First-principles data

formula  symmetry  case  theory  remark  result
Σ3 [1-10] asymmetric tilt CSL boundary joining the (22-1) and (001) planes in diamond-cubic germanium  -  -  HSE06  from thin grains and few k-points, so it can be tenths of an eV off; the two grains' band edges are offset, which narrows the gap  calculated bandgap 0.17 eV; position of the highest occupied level relative to the bulk valence band edge 0.04 eV; lowest unoccupied level measured from the bulk CBM -0.46 eV
silicon  No. 227  pure shear stress on the (111) plane in the [11-2] direction  r²SCAN  on a k-mesh that may miss the band edges  calculated bandgap under a shear strain of 38.5% 0.00 eV; calculated bandgap under a shear strain of 42% 0.00 eV; calculated bandgap under a shear strain of 45.5% 0.00 eV
GaAs  F-43m  ordered alloy with Zn on 1 of 8 Ga sites, neutral Ga7ZnAs8 cell of symmetry F-43m, in shear on (111) along [11-2], other stresses relaxed  r²SCAN  on a k-mesh that may miss the band edges  calculated band gap at 17.5% shear strain (highest occupied to lowest unoccupied level, zero if the dopant adds carriers) 0.00 eV; calculated band gap at 21% shear strain (highest occupied to lowest unoccupied level, zero if the dopant adds carriers) 0.00 eV; calculated band gap at 24.5% shear strain (highest occupied to lowest unoccupied level, zero if the dopant adds carriers) 0.00 eV; calculated band gap at 28% shear strain (highest occupied to lowest unoccupied level, zero if the dopant adds carriers) 0.00 eV; calculated band gap at 31.5% shear strain (highest occupied to lowest unoccupied level, zero if the dopant adds carriers) 0.00 eV; calculated band gap at 35% shear strain (highest occupied to lowest unoccupied level, zero if the dopant adds carriers) 0.00 eV
the Σ9 (221)[1-10] symmetric tilt grain boundary in rock-salt MgO  -  -  HSE06  from thin grains and few k-points, so it can be tenths of an eV off  calculated bandgap 4.44 eV; position of the highest occupied level relative to the bulk valence band edge 0.70 eV; lowest unoccupied level measured from the bulk CBM -1.39 eV
table salt  No. 225  cleavage fracture on (210) planes, cleaved between atomic layers 1.25 Å apart, each surface terminated by both Na and Cl  r²SCAN  on a k-mesh that may miss the band edges  calculated band gap at a rigid opening of 1.05 Å 5.53 eV; calculated band gap at a rigid opening of 1.4 Å 5.39 eV; calculated band gap at a rigid opening of 1.9 Å 5.24 eV; calculated band gap at a rigid opening of 2.6 Å 5.16 eV; calculated band gap at a rigid opening of 3.6 Å 5.19 eV
cadmium telluride  No. 216  [110] tensile deformation with full transverse and shear relaxation  r²SCAN  on a k-mesh that may miss the band edges  calculated E_gap (tensile strain = 0%) 1.16 eV; calculated E_gap (tensile strain = 1%) 1.13 eV; calculated E_gap (tensile strain = 2.5%) 1.07 eV; calculated E_gap (tensile strain = 5%) 1.00 eV; calculated E_gap (tensile strain = 7.5%) 0.95 eV; calculated E_gap (tensile strain = 10%) 0.94 eV
free-standing monolayer GaS  -  -  G₀W₀@r2SCAN  -  calculated bandgap 4.25 eV
aluminum nitride  No. 186  ordered alloy with sulfur at a site fraction x = 1/8 on the nitrogen sublattice, B4 parent lattice, cell formula Al8N7S, cell symmetry P3m1, total charge 0, shear plane (10-10), shear direction [-12-10], all other stresses zero  r²SCAN  run without spin, though a magnetic state lies lower at the highest stress; on a k-mesh that may miss the band edges  calculated band gap at 0% shear strain (highest occupied to lowest unoccupied level, zero if the dopant adds carriers) 0.00 eV; calculated band gap at 1.4% shear strain (highest occupied to lowest unoccupied level, zero if the dopant adds carriers) 0.00 eV; calculated band gap at 3.5% shear strain (highest occupied to lowest unoccupied level, zero if the dopant adds carriers) 0.00 eV; calculated band gap at 7% shear strain (highest occupied to lowest unoccupied level, zero if the dopant adds carriers) 0.00 eV; calculated band gap at 10.5% shear strain (highest occupied to lowest unoccupied level, zero if the dopant adds carriers) 0.00 eV; calculated band gap at 14% shear strain (highest occupied to lowest unoccupied level, zero if the dopant adds carriers) 0.00 eV
[010](102) symmetrical tilt boundary in rutile-type SnO2  -  -  HSE06  from thin grains and few k-points, so it can be tenths of an eV off  calculated bandgap 2.71 eV; position of the highest occupied level relative to the bulk valence band edge 0.06 eV; lowest unoccupied level measured from the bulk CBM -0.17 eV
carbon  No. 227  stretched equally in all directions within (111), thickness unconstrained  r²SCAN  on a k-mesh that may miss the band edges  calculated energy gap Eg at biaxial strain ε = 0% 4.36 eV; calculated energy gap Eg at biaxial strain ε = 0.8% 4.32 eV; calculated energy gap Eg at biaxial strain ε = 2% 4.25 eV; calculated energy gap Eg at biaxial strain ε = 4% 4.10 eV; calculated energy gap Eg at biaxial strain ε = 6% 3.88 eV; calculated energy gap Eg at biaxial strain ε = 8% 3.62 eV
the (-221) twin boundary in monoclinic HfO2  -  -  HSE06  from thin grains and few k-points, so it can be tenths of an eV off; may depend on the cell's size  calculated bandgap 5.82 eV; position of the highest occupied level relative to the bulk valence band edge -0.11 eV; lowest unoccupied level measured from the bulk CBM 0.02 eV
indium(III) phosphide  No. 216  relaxed [100] tensile loading at a fixed hydrostatic pressure of −2 GPa, stress and strain measured from equilibrium at that pressure  r²SCAN  on a k-mesh that may miss the band edges  calculated E_gap (tensile strain = 12.5%) 0.00 eV; calculated E_gap (tensile strain = 15%) 0.00 eV; calculated E_gap (tensile strain = 17.5%) 0.00 eV; calculated E_gap (tensile strain = 20%) 0.00 eV; calculated E_gap (tensile strain = 22.5%) 0.00 eV; calculated E_gap (tensile strain = 25%) 0.00 eV
silicon carbide  No. 186  cleavage fracture on (0001) planes, 4H polytype, cleaved between atomic layers 1.89 Å apart, giving one Si-terminated and one C-terminated surface  r²SCAN  on a k-mesh that may miss the band edges  calculated band gap at a rigid opening of 1.05 Å 0.94 eV; calculated band gap at a rigid opening of 1.4 Å 0.65 eV; calculated band gap at a rigid opening of 1.9 Å 0.79 eV; calculated band gap at a rigid opening of 2.6 Å 0.52 eV; calculated band gap at a rigid opening of 3.6 Å 0.32 eV